Simulation summary

When a Ga dangling bond (backed by three N) with added O near the interface of Si3N4 on the polar faces of GaN (0.6 Å into the GaN from interface 1, the Ga face, (0001), of GaN against Si3N4) is calculated with HISS (remark: one site in one model; the site was built around H, so may be tight; a lower structure may be missing; the passivant also bonds to other atoms; the defect moves or rebonds away from this site; not checked against measurements), the O binding energy at fixed charge state q = +1 (free-atom reference, positive = bound) is 4.32 eV, the O binding energy at fixed charge state q = 0 (free-atom reference, positive = bound) is 5.43 eV, the O binding energy at fixed charge state q = -1 (free-atom reference, positive = bound) is 8.31 eV, the binding energy (BE) relative to gas-phase atomic O (E<sub>F</sub> − E<sub>VBM</sub> = 0 in GaN, positive means bound) is 4.32 eV, the O binding energy E<sub>b</sub> (free-atom reference, positive if bound, E<sub>F</sub> at GaN midgap) is 5.70 eV and the binding energy relative to an isolated O atom with the Fermi level at the conduction band minimum of GaN (positive = bound) is 8.31 eV.
We ran HISS on an N vacancy with extra O near the Si<sub>3</sub>N<sub>4</sub>/SiO<sub>2</sub> interface (z = 0.7 Å into amorphous Si<sub>3</sub>N<sub>4</sub>, with z = 0 at interface 1) (remark: one site in one model; the defect moves or rebonds away from this site; not checked against measurements) and found that its O binding energy at fixed charge state q = +1 (free-atom reference, positive = bound) is 7.99 eV, its binding energy E<sub>b</sub> referenced to an isolated O atom, positive for a bound state, for the Fermi level at the valence band maximum of amorphous Si<sub>3</sub>N<sub>4</sub> is 7.99 eV and its E<sub>b</sub>(O) at E<sub>F</sub> = midgap of a-Si<sub>3</sub>N<sub>4</sub> (vs. free O atom, E<sub>b</sub> > 0 means bound) is 7.99 eV.